When the Sc₂As (100) surface (P4/nmm, No. 129) (film 11.8 angstroms in thickness) is calculated with HSE06, the work function is 3.45 eV.

When a thin (112̄0)-oriented layer of NbRuCo (thickness ~8 Å, Ni replacing the outermost Co atoms) is calculated with HSE06, the work function is 4.82 eV.

We ran r2SCAN on the Ti₃GaAl₂ (100) surface (C2/m, No. 12) (film 4.2 angstroms in thickness) and found that its work function is 3.98 eV.

When the Ta₂Mo₃ (0001) surface (R3̄m, No. 166) (film 18.5 angstroms in thickness) is calculated with HSE12s, the work function is 3.73 eV.

We ran HSE06 on the MnRh₆Al₅ (010) surface (Cmmm, No. 65) (film 12.6 angstroms in thickness) and found that its work function is 4.72 eV.

We ran PBEsol on the BaMg₂PtAu (100) surface (I4mm, No. 107) (film 4.4 angstroms in thickness) and found that its work function is 2.95 eV.

We ran LDA on the InNiGe (110) surface (F4̄3m, No. 216) (film 6.3 angstroms in thickness) and found that its work function is 4.64 eV.

When the (11-20) surface of Ta2AlC (R3m) (6.1 Å film) is calculated with HSE06, the work function is 3.77 eV.

When the ZrNb₂CN₂ (101̄0) surface (P3̄m1, No. 164) (film 5.5 angstroms in thickness) is calculated with r²SCAN+SOC, the work function is 4.16 eV.

We ran TM on the TaRh (001) surface (P2/m, No. 10) (film 11.3 angstroms in thickness) and found that its work function is 4.54 eV.

When the Sr₂Ca₂In₂N (110) surface (I4₁/amd, No. 141) (film 9.1 angstroms in thickness) is calculated with r2SCAN, the work function is 2.53 eV.

We ran r²SCAN+rVV10 on the CoTi₂S₄ (001) surface (C2/m, No. 12) (film 10.2 angstroms in thickness) and found that its work function is 5.11 eV.

We ran optPBE-vdW on the BaCuSn (110) surface (C2/m, No. 12) (film 16.6 angstroms in thickness) and found that its work function is 2.86 eV.

When the Pd₆Sn₂Si (101̄0) surface (P6̄2m, No. 189) (film 6.0 angstroms in thickness) is calculated with HSE06, the work function is 4.60 eV.

We ran PBEsol on the ScAuIn (112̄0) surface (P6̄m2, No. 187) (film 4.7 angstroms in thickness) and found that its work function is 4.16 eV.

When the (110) surface of RhZn (Pm-3m) (18.9 Å film) is calculated with v2-sregTM, the work function is 4.91 eV.

When the Rh₅Ge₂Si (100) surface (Pbam, No. 55) (film 13.4 angstroms in thickness) is calculated with r²SCAN+D3(BJ), the work function is 4.53 eV.

When the AuAl (100) surface (Pnma, No. 62) (film 15.5 angstroms in thickness) is calculated with r2SCAN, the work function is 4.36 eV.

When the (100) surface of LaPd2GaGe (P4/nmm) (6.5 Å film) is calculated with rev-vdW-DF2, the work function is 3.80 eV.

When a thin (100)-oriented layer of RuRh₈ (slab thickness ca. 8 Å, Miller indices {110} in the underlying cubic lattice, Co substitution at the outermost Rh positions) is calculated with r2SCAN, the work function is 4.54 eV.

We ran r²SCAN+rVV10 on the AgCuAl₄ (112̄0) surface (P3m1, No. 156) (film 7.1 angstroms in thickness) (remark: doubtful) and found that its work function is 4.18 eV.

We ran r2SCAN on the (100) surface of Pd4Cu3Sn2 (C2/m) (8.0 Å film) and found that its work function is 4.45 eV.

When the (100) surface of Ta2Ni3 (P4/nmm) (6.3 Å film) is calculated with BLYP, the work function is 3.45 eV.

When the RhTeS₂ (112̄0) surface (R3̄m, No. 166) (film 10.6 angstroms in thickness) is calculated with BEEF-vdW, the work function is 4.90 eV.

We ran r2SCAN on the ScPd₂Ga (110) surface (Fm3̄m, No. 225) (film 15.6 angstroms in thickness) and found that its work function is 4.02 eV.

We ran PBEsol on the MoCr (110) surface (Pm3̄m, No. 221) (film 10.5 angstroms in thickness) and found that its work function is 4.69 eV.

When a Mg-for-Bi substitution in a sheet of Bi₂In₂Sb₂Te₉ (site fraction 1/4) is calculated with HSE06 (remark: doubtful), the work function is 5.37 eV.

We ran v2-sregTM on the ZrCd (101) surface (P4/nmm, No. 129) (film 8.7 angstroms in thickness) and found that its work function is 3.73 eV.

We ran r2SCAN on a thin (101)-oriented layer of V₈Pt (slab thickness ca. 11 Å, Miller indices {310} in the underlying cubic lattice, Nb substitution at the outermost V positions) and found that its work function is 3.62 eV.

When the (101) surface of Zr4IrPt (P4/mcc) (4.2 Å film) is calculated with PBEsol, the work function is 3.61 eV.

We ran HSE06 on the Ca₂AgIn (110) surface (Fm3̄m, No. 225) (film 5.3 angstroms in thickness) and found that its work function is 3.05 eV.

When a thin (101)-oriented layer of BaRu₂As₂ (around 8 Å in thickness, indices relative to the ordered structure's axes, outermost As exchanged for Bi) is calculated with r2SCAN, the work function is 4.18 eV.